{"formula": "cubic MgTiAg2 intermetallic", "sg": "Fm-3m, #225", "xc": "r²SCAN", "R at λ = 450 nm [%]": 44, "R at λ = 550 nm [%]": 53, "R at λ = 633 nm [%]": 55, "R at λ = 650 nm [%]": 55}
{"formula": "orthorhombic Sr3Ir2Ga9 intermetallic", "sg": "Immm, #71", "xc": "r²SCAN", "R at λ = 450 nm [%]": 49, "R at λ = 550 nm [%]": 52, "R at λ = 633 nm [%]": 54, "R at λ = 650 nm [%]": 54}
{"formula": "SrInGe", "sg": "P63/mmc", "xc": "r²SCAN", "R at λ = 450 nm [%]": 47, "R at λ = 550 nm [%]": 48, "R at λ = 633 nm [%]": 50, "R at λ = 650 nm [%]": 50}
{"formula": "rhombohedral La4Ir2Se (lanthanum iridium selenide)", "sg": "R-3m, #166", "xc": "r2SCAN+rVV10", "R at λ = 450 nm [%]": 36, "R at λ = 550 nm [%]": 27, "R at λ = 633 nm [%]": 33, "R at λ = 650 nm [%]": 41}
{"formula": "rhombohedral ordered BaPt3In0.5Al0.5", "sg": "R-3m, #166", "xc": "r²SCAN", "R at λ = 450 nm [%]": 53, "R at λ = 550 nm [%]": 51, "R at λ = 633 nm [%]": 54, "R at λ = 650 nm [%]": 55}
{"formula": "cubic LaCuZnIn intermetallic", "sg": "F-43m, #216", "xc": "r²SCAN", "R at λ = 450 nm [%]": 47, "R at λ = 550 nm [%]": 60, "R at λ = 633 nm [%]": 68, "R at λ = 650 nm [%]": 68}
{"formula": "orthorhombic Dy2Tl intermetallic", "sg": "Pmmn, #59", "xc": "r²SCAN", "R at λ = 450 nm [%]": 45, "R at λ = 550 nm [%]": 49, "R at λ = 633 nm [%]": 52, "R at λ = 650 nm [%]": 53}
{"formula": "orthorhombic BaRhGe2 (barium rhodium germanide)", "sg": "Cmcm, #63", "xc": "r²SCAN", "R at λ = 450 nm [%]": 36, "R at λ = 550 nm [%]": 44, "R at λ = 633 nm [%]": 49, "R at λ = 650 nm [%]": 51}
{"formula": "dhcp Gd", "xc": "r²SCAN", "R at λ = 450 nm [%]": 48, "R at λ = 550 nm [%]": 51, "R at λ = 633 nm [%]": 50, "R at λ = 650 nm [%]": 51}
{"formula": "orthorhombic YMg3Pt2 intermetallic", "sg": "Pmc21, #26", "xc": "r²SCAN", "R at λ = 450 nm [%]": 56, "R at λ = 550 nm [%]": 62, "R at λ = 633 nm [%]": 63, "R at λ = 650 nm [%]": 64}
{"formula": "hexagonal Mg3Au2In3 intermetallic", "sg": "P-62m, #189", "xc": "r²SCAN", "R at λ = 450 nm [%]": 83, "R at λ = 550 nm [%]": 83, "R at λ = 633 nm [%]": 85, "R at λ = 650 nm [%]": 85}
{"formula": "rhombohedral Pr2Rh3Ge (praseodymium rhodium germanide)", "sg": "R-3m, #166", "xc": "r²SCAN", "R at λ = 450 nm [%]": 54, "R at λ = 550 nm [%]": 56, "R at λ = 633 nm [%]": 59, "R at λ = 650 nm [%]": 59}